Computed values

* Q³ α-cristobalite SiO2(101) surface (4.9 SiOH nm⁻²), band of the rock of CH3 bonded to N (the 3rd highest in wavenumber of 3 such; 4 modes per cell) at the reacting site after the step O-SiMe3* + ZrCp(NMe2)3 → O-Zr(C5H5)(NMe2)2* + SiMe3(NMe2) (earlier: SiMe3(NMe2) binds at O-H and loses NMe2 as HNMe2), 1.6 nm² cell: r2SCAN+rVV10 (remark: such values missed their lab check in r2SCAN+rVV10; the product may have lower forms) harmonic wavenumber of the band's lowest mode 1071 cm-1, harmonic wavenumber of the band's highest mode 1102 cm-1
* Al (space group Fm-3m), randomly placed Pt atoms on Al sites, 2.9 per 100 lattice sites, atoms at rest, averaged over directions: LDA + Kubo-Greenwood on PBEsol geometries residual resistivity 6.6 μΩ cm, residual resistivity per defect concentration 2.3 μΩ cm per % of sites
* product complex of the gas-phase ligand exchange Ir(Me-amd)(CO)2 + AlH3 → IrH(CO)2 + AlH2(Me-amd), singlet; Me-amd: N,N'-dimethylacetamidinate: r2SCAN-D4//ωB97X-D3(BJ) (remark: not checked against measurements) enthalpy at 298 K relative to the separated reactants -218.3 kJ/mol
* substitutional Sb on the Ta site in amorphous Ta50C25N25, mean over sites: r2SCAN (remark: not checked against measurements; a learned potential made the glass) substitution energy (against bulk Sb and bulk Ta) 4.07 eV
* single Os atom adsorbed on Ru(0001): transition-state theory on r2SCAN+rVV10 (remark: this method missed its lab check on barriers) rate per path of hopping in the easiest direction (25 °C) 9.8 s⁻¹, rate per path of hopping in the easiest direction (100 °C) 2100 s⁻¹, rate per path of hopping in the easiest direction (250 °C) 910000 s⁻¹, rate per path of hopping in the easiest direction (400 °C) 2.7e+07 s⁻¹
* t-HfO2 (101) slab in vacuum (P42/nmc, 5 cation layers), indexed on a 3.6 × 3.6 × 5.2 Å cell, with 4 × (O added as a peroxide) on each face per 45 Å² cell: r2SCAN+rVV10 (remark: not checked against measurements; it may have no barrier to the lower form; only metastable) surface energy (mean of both faces, relative to the crystal and free O2 at 0 K) 2.31 J/m², energy above the lowest structure found for this film 48 meV per cation, magnitude of the difference between its faces' vacuum levels 0.01 eV
* AlN(0001) with 3/4 ML of F (1 ML = one per top-layer Al atom), C atom (in C2H5; bonded to 3 H and C, and to Al of the surface) of reacted ZnEt2 (split into C2H5Zn (on F) and C2H5 (on Al)), coverage 1.00 per nm²: PBEsol ΔSCF on r2SCAN+rVV10 geometries (remark: its lab check passed, but had no case like this; the slab has an unscreened polarization field; the slab's own field lowers the top's lines by roughly 0.55 eV against the substrate's; other products may be lower) core-level C 1s binding energy (from the vacuum level of the adsorbate-free surface, calibrated to one measured line) 290.84 eV
* amorphous InGaZnO4 (cooled at 3 K/ps), O atom (bonded to 2 In, 1 Ga and 1 Zn; 2.69 Å from the defect) at an O vacancy with one H 2.3 Å away (charge -1; as H on metal; the missing O was bonded to 2 In and 1 Ga; the metals nearest to the vacant site are Ga at 1.4 Å, In at 1.8 Å, In at 2.2 Å, Ga at 3.3 Å and Zn at 3.5 Å): r2SCAN (remark: such values missed their lab check; a learned potential made the glass; metals trap two of the electrons, and in HSE06 such forms are almost never as stable as charge +1) quadrupole coupling C_Q of ¹⁷O -2.28 MHz, field-gradient asymmetry η 0.62
* reaction iPr-amd* → CH3CH(CH3)NC(CH2)NCH(CH3)CH3* + H* on Co/Si-terminated CoSi2(110), iPr-amd: N,N'-diisopropylacetamidinate: optB88-vdW//rev-vdW-DF2 (remark: the same calculation in rev-vdW-DF2 missed its lab check) activation barrier from the adsorbed reactant 1.18 eV
* Si3Ge (P-4m2) with Cd on 2.08% of the Si sites (7.5×10²⁰ cm⁻³), ordered alloy, periodic array of neutral dopants, site beside 2 Si and 2 Ge, at the undoped r2SCAN lattice, site symmetry mm2, no spin-orbit coupling: r2SCAN (remark: not checked against measurements; another form is close in energy, and other methods may prefer it; its carriers are neither clearly free nor bound; the valence band edge is ill-defined) calculated mean energy of the impurity band in the gap (above the valence band edge) 0.14 eV, calculated bottom of the impurity band in the gap (above the valence band edge) -0.07 eV, calculated top of the impurity band in the gap (above the valence band edge) 0.35 eV, filling of the impurity band in the gap 23 %, share on Cd of the impurity band in the gap 13 %, share on Cd's neighbors of the impurity band in the gap 28 %
* surface reaction N2H4(ads) → 2 NH2(ads) on Rh(111) with 1.9 EtCp per nm² coadsorbed, 1.57 nm² cell: r2SCAN+rVV10//rev-vdW-DF2 (remark: the same calculation in rev-vdW-DF2 missed its lab check on clean surfaces' barriers; the slab's lower magnetic state isn't used; the clean surface's cell may differ in width) energy of the transition state less that on the clean surface, both relative to the gas 0.51 eV
* a bilayer of BiTeI (I-Bi-Te from the bottom) on BiTeI (Te-Bi-I from the bottom) in AbC AbC stacking, sites lettered from the bottom, anions in capitals: r2SCAN+rVV10 (remark: not checked against measurements) calculated band gap 1.74 eV
* orthorhombic Sb2Se3, silicon substituting for selenium, on the 4c site with 3 Sb neighbours at a mean 2.87 Å: r2SCAN+rVV10 with HSE06 band edges zero phonon line (hole capture at charge -2) 0.71 eV, relaxation energy (hole capture at charge -2) 0.29 eV, mean phonon energy (hole capture at charge -2) 12 meV, lower bound on the Huang Rhys factor (hole capture at charge -2) 23.6, classical barrier to nonradiative capture (hole capture at charge -2) 0.16 eV, emission width at 300 K (hole capture at charge -2) 0.29 eV
* stack of two WSSe monolayers with opposing dipoles (S-W-Se/Se-W-S) in the AbA BcB arrangement, under a vertical pressure of 1 GPa, sites lettered from the bottom, anions in capitals: optB86b-vdW (remark: not checked against measurements) electrostatic potential step (vacuum above minus below) -49.0 mV, interlayer shear mode of rigid layers 17.8 cm-1, interlayer breathing mode of rigid layers 31.6 cm-1, splitting of the top two valence bands at K 63 meV, mean electrostatic potential at the upper layer's atoms minus the lower's -46.5 mV
* extra Ag atom in OSG (SiCOH) with a CH3:Si ratio of 1:3, charge -1, mean over cells' lowest sites: r2SCAN (remark: the glass is a bond-switching model) Bader charge of Ag 0.05 e, net spin moment 0.0 μB
* GaAl3P4 (space group P-43m), Hf on Al's site, an ordered alloy: HSE06 (remark: this method missed its lab check on levels) zero phonon line (hole capture at charge 0) 1.84 eV, relaxation energy (hole capture at charge 0) 0.11 eV, emission peak if radiative (hole capture at charge 0) 1.73 eV, emission width at 300 K (hole capture at charge 0) 0.18 eV
* ZrSi2 (space group Cmcm), free-standing 0.99 nm thick (010) film, 6 atomic layers, both faces Si-terminated and cut 2.14 Å above the next Zr layer, 300 K, current along [100]: r2SCAN (remark: not checked against measurements) ballistic conductance per width (Fermi level shifted by -0.2 eV) 11.1 G₀/nm, ballistic conductance per width (Fermi level shifted by -0.1 eV) 11.3 G₀/nm, ballistic conductance per width (Fermi level shifted by +0.1 eV) 10.4 G₀/nm, ballistic conductance per width (Fermi level shifted by +0.2 eV) 8.82 G₀/nm
* Sc,P co-doped antipolar orthorhombic Pbca Hf0.5Zr0.5O2 with 9.38% Sc and 9.38% P on the cation sites, stress-free, one quasi-random Hf13Zr13Sc3P3O64 cell: r2SCAN+rVV10 (remark: not checked against measurements) energy relative to the polar Pca21 phase 48.8 meV per formula unit
* cubic C (space group #227), yttrium at a substitutional site, charge +2, spin 3/2, about C3v symmetry, nucleus: Y with 12 C at 2.00 to 2.61 Å, part of the defect, 2.0 Å from the atom with the most spin: DD-PBE0 on HSE06 geometries (remark: hardly checked against measurements for such a metal; the ground state is unsure; the orbital term is left out, and may be large; the isotropic part lacks core polarization) isotropic ⁸⁹Y hyperfine coupling a -193 MHz, axial ⁸⁹Y hyperfine coupling b (A∥ = a + 2b) 4.25 MHz
* solid Sn(C6H11S)4 (C6H11S has SMILES [S-]C1CCCCC1), molecular crystal, space group P42/n, 2 formula units per primitive cell: rev-vdW-DF2 (remark: this method missed its lab check on differences between like compounds) change in zero-point energy on sublimation -1.4 kJ/mol
* Ti3SiC2 (space group P63/mmc), Ca migration by the vacancy mechanism, on Si's site, paired with a vacancy of Si: optB86b-vdW on r2SCAN geometries (remark: the same calculation in r2SCAN missed its lab check; diffusion in real samples may be far faster) activation energy of diffusion with equilibrium vacancies (against bulk Si) 3.32 eV
* HF/H3PO4 attack on the Si–O bond of Si(NH2)(OH)2–OSiH3 (SiON cluster model) in water, 3 further explicit waters, etchant at 1 mol/L, its parts already together, associative path: ωB97M-V/SMD//B3LYP-D4 (remark: this method missed its lab check) electronic energy of the reactant complex relative to the separated reactants -67.3 kJ/mol, electronic energy of the first transition state relative to the separated reactants (Si-F forms) -57.4 kJ/mol, electronic energy of the intermediate relative to the separated reactants (adduct) -113.7 kJ/mol, electronic energy of the second transition state relative to the separated reactants (Si-O breaks and 2 H transfers) -59.0 kJ/mol, electronic energy of the product complex relative to the separated reactants -65.9 kJ/mol
* polar Pca2₁ Hf0.75Zr0.25O2 containing Al on 6.25% of cation sites together with compensating O-site vacancies on 1.56% of O sites, stress-free, one quasi-random Hf23Zr7Al2O63 cell, uniform polarization reversal with the polar and spacer layers swapping roles: LDA (remark: not checked against measurements) switching barrier 44.4 meV per formula unit, energy of the reversed state relative to the start, with the dopants left in place 26.1 meV per formula unit, spontaneous polarization (half the charge switched along c) 46.2 μC/cm²
* amorphous Ga-Zn-O with Ga:Zn = 2:1, Ga atom (bonded to 4 O; 3.70 Å from the defect) at an O vacancy (charge +2; the missing O was bonded to 2 Ga and 2 Zn; nearest metals Ga at 2.1 Å, Ga at 2.3 Å, Zn at 2.4 Å, Zn at 2.7 Å and Ga at 3.6 Å): HSE06 on r2SCAN geometries (remark: such values missed their lab check; a learned potential made the glass) quadrupole coupling C_Q of ⁷¹Ga -14.9 MHz
* tetragonal CuAl2 (space group #140), freestanding 1.1-nm-thick (100)-oriented thin film, 11 atomic layers, both faces Al-terminated and cut 1.09 Å above the next Al layer, with 3.5 O atoms/nm² adsorbed in an ordered layer on the top face: PBEsol on rescaled r2SCAN geometries (remark: not checked against measurements; partly reconstructed from the ideal cut) adsorption energy per O atom (against ½ O2, negative if bound, without zero-point energy) -4.11 eV
* beta-Si3N4, boron substituting for silicon neighboring hafnium substituting for silicon, in its lowest form at each charge: DD-r2SCAN (remark: not checked against measurements) relaxation volume (charge -1, Fermi level at the valence band top) 5.0 Å³, relaxation volume (charge -1, Fermi level at the conduction band bottom) 2.7 Å³, slope of the formation energy with tensile biaxial strain in the (001) plane (charge -1, Fermi level at the valence band top) -86 meV/%, slope of the formation energy with tensile strain under uniaxial stress along [100] (charge -1, Fermi level at the valence band top, minimum over orientations) -114 meV/%, slope of the formation energy with tensile strain under uniaxial stress along [100] (charge -1, Fermi level at the valence band top, maximum over orientations) 26 meV/%
* near-interface V_Ga-H defect in an Al2O3/As-terminated In0.5Ga0.5As(001) stack, 5.4 Å into the In0.5Ga0.5As from interface 1, the upper As-terminated (001) face of In0.5Ga0.5As against Al2O3: r2SCAN (remark: one site in one model; the defect moves or rebonds away from this site; not checked against measurements) passivation reaction energy (negative if exothermic) exchanging atoms with H2 molecules (Fermi level at mid-gap of In0.5Ga0.5As) 0.05 eV
* gas-phase reaction Ru(tmm)(CO)2 + C6H5OH → RuH(OC6H5)(tmm)(CO)2, second reactant: a molecular model of a phenolic hydroxyl; surface modeled: an oxidised carbon mask, or a resist; tmm: trimethylenemethane: transition-state theory with Eckart tunneling on r2SCAN-D4//ωB97X-D3(BJ) (remark: not checked against measurements; in ωB97M-V at 300 °C it's limited by the product's own Gibbs energy, so only an upper bound; a species has a lower, rearranged form; a lower saddle may exist; needs a change of spin, so may be far slower; the path was sought to a higher form of the product, so it may be slower; a species is a high-lying triplet, not what would really form) log10 of the rate constant in cm³ molecule⁻¹ s⁻¹ (100 °C, singlet path, high-pressure limit) -26.9, log10 of the rate constant in cm³ molecule⁻¹ s⁻¹ (200 °C, singlet path, high-pressure limit) -24.1, log10 of the rate constant in cm³ molecule⁻¹ s⁻¹ (300 °C, singlet path, high-pressure limit) -22.3, log10 of the rate constant in cm³ molecule⁻¹ s⁻¹ (400 °C, singlet path, high-pressure limit) -21.0
* gas-phase reaction Si(CH3)2(N(CH3)2)2 + Si(OH)3(Si(OH)3) → Si(CH3)2(N(CH3)2)(Si(OH)3) + Si(OH)3(N(CH3)2), second reactant: a molecular model of an oxygen vacancy, which is an Si-Si bond; surface modeled: silica: PW6B95-D3(BJ)//ωB97X-D3(BJ) (remark: not checked against measurements) reaction enthalpy at 298 K -7.1 kJ/mol
* reaction AlBr* → Al* + Br* on Al-terminated D023-ZrAl3(110): r2SCAN+rVV10//rev-vdW-DF2 (remark: the same calculation in rev-vdW-DF2 missed its lab check) activation barrier from the adsorbed reactant 0.36 eV, energy of the transition state relative to the gas-phase reactant -2.02 eV
* amorphous In-Ga-O with In:Ga = 1:1, In atom (bonded to 5 O; 3.88 Å from the defect) at an O vacancy holding two H (charge 0; as two H on metals; the missing O was bonded to 3 In and 1 Ga; nearest metals In at 1.9 Å, In at 2.1 Å, Ga at 2.4 Å, In at 2.5 Å and In at 3.9 Å): r2SCAN (remark: such values missed their lab check, which had only other elements; a learned potential made the glass; the sign means little, as η is near 1) quadrupole coupling C_Q of ¹¹⁵In 126 MHz, field-gradient asymmetry η 0.99
* SiC (space group P63mc), Mg on Si's site at the Si core of the basal 90° Shockley partial, 4H polytype, Burgers vector 1/3⟨1-100⟩, line along ⟨11-20⟩, glide plane (0001), core structure: glide set, with the single-period reconstruction, one defect per 12.3 Å of line: r2SCAN (remark: this method missed its lab check in Si; the clean core has a lower form, which was corrected for) binding energy to the dislocation (positive if they attract, Fermi level at mid-gap, charge 0 at the core and -2 in the bulk) 1.57 eV, binding energy to the dislocation (positive if they attract, charge +1) 3.42 eV, binding energy to the dislocation (positive if they attract, charge 0) 2.87 eV, binding energy to the dislocation (positive if they attract, charge -1) 1.77 eV, binding energy to the dislocation (positive if they attract, charge -2) 1.00 eV